Simulation summary

## LaCu5 in F-43m, no. 216
rSCAN results
atomic volume: 15 A^3/atom

## 1T-HfSe2, uniaxial strain ∥ [11-20]: -2.4%
PBEsol on HSE06 bands + spin-orbit coupling results
directionally averaged electron mobility at 300 K: 50.59 cm²/Vs
electron mobility parallel to the applied stress at 300 K: 91.93 cm²/Vs
mean electron mobility transverse to the applied stress at 300 K: 29.91 cm²/Vs
hole mobility at 300 K averaged over x, y and z: 114.5 cm²/Vs
hole mobility parallel to the applied stress at 300 K: 186.3 cm²/Vs
mean transverse hole mobility μh (⊥ loading axis, T = 300 K): 78.58 cm²/Vs
experiment: HfSe2 (P-3m1): electron mobility 1.589 cm²/(V s) (single crystal, Hall mobility, n-type, iodine-transported crystal, Hall effect)